Computed values

Within PBEsol on HSE06 bands with spin–orbit coupling, wurtzite BP (P63mc) (+2.4% biaxial strain in the (11-20) plane) is found to have a hole mobility at 300 K (normal to the strained plane) of 5868 cm²/(V s). In the lab, unstrained BP (F-43m) shows a hole mobility of 500 cm²/(V s) (300 K, drift mobility, purest material).